Co2 Ir3 Rh1 Ta2 (Fmmm)
functional: HSE12
N(E) within ~0.2 eV of EF: 0.226 states/eV per atom

Ga2 Mg1 Se4 (I-42m)
functional: PET-OMat-S (machine-learned potential)
elastic stiffness constant C44: 20.34 GPa
VRH Poisson's ratio: 0.266